Computed values

Compound & Symmetry & Method & Mean distance from the Bi site to its 4 nearest neighbours [Å] \\
\hline
BiCdO$_{2}$Cl & P2$_{1}$/m & DFT-r2SCAN & 2.210 \\
Be2Si2PBi3 & C2 & DFT-HSE06 & 2.594 \\
Bi$_{4}$AlIn$_{3}$ & Pm & DFT-r2SCAN & 2.884 \\
Be$_{2}$SnGeBi$_{2}$As$_{2}$ & C2 & DFT-r2SCAN & 2.652 \\